## LaNiO₆RuSr in Pc
r2SCAN+U results
electron density-of-states effective mass: 7.9 m_e
effective density of states in the conduction band at room temperature: 5.6e+20 cm^-3
E(next same-spin CB) − E(lowest CB): 0.00 eV
hole eff. mass: 8.0 m_e
hole density-of-states effective mass: 10 m_e
hole effective density of states (Nv) at room temperature: 8e+20 cm^-3